Simulation summary

Formula  Space group  System  Theory  Result
Hg₅Se₄Te  R3m  under uniaxial strain of -1.2% in the [0001] direction  r2SCAN+D3(BJ)-ATM  energy relative to the unstrained cell 0.742 meV/atom; uniaxial stress, positive in tension -0.640 GPa
GeGa2O4  Ama2  -1% biaxial strain in the (010) plane  DFT (PBEsol)  energy relative to the unstrained cell 1.220 meV/atom; mean in-plane stress, positive in tension -1.349 GPa
Ga7AlS8  P3m1  +1% uniaxial strain along [11-20]  r2SCAN+D3(BJ)  energy relative to the unstrained cell 0.747 meV/atom; uniaxial stress, positive in tension 1.104 GPa
MgZnTe₂  P-4m2  biaxially strained by -0.75% in the (001) plane  PET-OMAD-S+D3(BJ) (machine-learned potential)  energy relative to the unstrained cell 0.482 meV/atom; mean in-plane stress, positive in tension -0.354 GPa
NaCdPO4  I-4  +3% biaxial strain in the (100) plane, other dimensions held  MACE-MPA-0 (machine-learned potential)  energy relative to the unstrained cell 8.897 meV/atom; mean in-plane stress, positive in tension 2.780 GPa
kesterite Cu₂ZnGeS₄  I-4  +3% biaxial strain in (100), no Poisson relaxation  r2SCAN+rVV10  energy relative to the unstrained cell 17.95 meV/atom; mean in-plane stress, positive in tension 4.911 GPa
Mg2Pb3S5  R-3m  -2% uniaxial strain along [1-100]  DFT (r2SCAN)  energy relative to the unstrained cell 2.065 meV/atom; uniaxial stress, positive in tension -1.445 GPa
Sn₂Ge₃S₂Se₃  R3m  under uniaxial strain of -1.5% in the [0001] direction  MACE-MPA-0 (machine-learned potential)  energy relative to the unstrained cell 0.169 meV/atom; uniaxial stress, positive in tension -0.136 GPa